Simulation summary

| Crystal | Symmetry | Case | Theory | Remark | Result |
|---|---|---|---|---|---|
| extra oxygen atom in an interstitial position near the SiO2/SiC(11-20) boundary (4H polytype) | - | 1.7 Å into the 4H-SiC from interface 2, bonded to 3 Si at charge +2, bonded to 1 C + 1 Si at charge -2, Fermi level at the VBM of 4H-SiC, against O2 molecules | HISS | one site in one model; includes a wider rearrangement of the stack; not checked against measurements | formation energy (charge -1) 1.77 eV; formation energy (charge -2) 5.28 eV |
| interstitial-type O defect near the boundary of non-crystalline HfO2 on non-crystalline InGaZn4O7 | - | 0.3 Å into the amorphous HfO2 from interface 2, bonded to 1 O at charge +2, bonded to 1 Hf + 1 In + 1 Zn at charge -2, Fermi level at the VBM of amorphous InGaZn4O7, against O2 molecules | hybrid DFT (HSE06) | one site in one model; includes a wider rearrangement of the stack; not converged with the cell's size; not checked against measurements | formation energy (charge -1) 3.18 eV; formation energy (charge -2) 4.95 eV |
| CH2OH* on F-precovered Rh(111), 11.9 F nm⁻² | - | in-plane cell area 1.01 nm² | RPBE//rev-vdW-DF2 | the same calculation in rev-vdW-DF2 missed its lab check on clean surfaces; includes a transfer of charge that depends on the cell, and is probably overstated | formation energy (against CH4(g), H2O(g) and H2(g)) 0.61 eV |
| CHCHCHCHCHCH adsorbed on the Pt (111) facet | - | - | optB88-vdW//rev-vdW-DF2 | the same calculation in rev-vdW-DF2 missed its lab check | formation energy (against CH4(g) and H2(g)) 5.51 eV |
| AlHCp adsorbed on Al/Ru-terminated RuAl(110) | - | - | rev-vdW-DF2 | this method missed its lab check; an adsorbate's ring lies on the surface, and has nearly left its metal; some starts fell apart, so it may be short-lived | formation energy (against Al(s), CH4(g) and H2(g)) 2.99 eV |
| CHCCHCHCCH2C adsorbed on Ir(100) | - | - | rev-vdW-DF2 | this method missed its lab check | formation energy (against CH4(g) and H2(g)) 5.04 eV |
| TiSi2 | Cmcm, #63 | neutral titanium vacancy (V_Ti) | RPBE on r²SCAN geometries | not checked against measurements | formation energy (against bulk Ti) 2.59 eV |
| Al(Me-amd)I adsorbed on Al/Cu-terminated θ-CuAl2(101) | - | Me-amd: N,N'-dimethylacetamidinate | optB88-vdW//rev-vdW-DF2 | the same calculation in rev-vdW-DF2 missed its lab check | formation energy (against Al(s), CH4(g), NH3(g), HI(g) and H2(g)) 0.74 eV |